DFT results

Task: estimate the r2SCAN result for Mn3NP [Cmcm, no. 63] (spins alternating (100) planes).
Answer: net spin moment 0.00 μB/atom

Q: What does HSE12 give for the lithium nickel bromide Li2NiBr5 [Cm, no. 8] (+1.6% biaxial strain in the (010) plane)?
A: The net spin moment is 0.00 μB/atom.

Q: What does HSE12 give for MnRu [Pm-3m] (remark: doubtful)?
A: The net spin moment is 1.65 μB/atom.

Task: estimate the HSE06 result for the chromium ruthenium phosphide CrRuP [Pnma, no. 62] (at 5 GPa).
Answer: net spin moment 0.00 μB/atom

Q: What does PBEsol give for HgMn5Se3Te3 [P3m1, no. 156]?
A: The net spin moment is 2.05 μB/atom.

Q: What does PBEsol give for the plutonium ruthenium carbide PuRu3C [Pm-3m, no. 221]?
A: The net spin moment is 0.76 μB/atom.

Task: estimate the r2SCAN result for RuNi2AgCu4 intermetallic [R-3m, no. 166].
Answer: net spin moment 0.29 μB/atom

Q: What does PBEsol+SOC give for AuFe4GeC2 [P-6m2, no. 187]?
A: The net spin moment is 0.61 μB/atom.